Computed values

compound; symmetry; system; theory; remark; result
HfZrO4; R-3m; -; DFT-PBE; doubtful: it includes the strain energy of another functional's geometry; E_f -3.38 eV atom⁻¹
rock-salt BaS; Fm-3m; +2% uniaxial strain along [110]; DFT-PBEsol; -; min. optical phonon freq. at Γ (imag. as negative) 139.2 cm^-1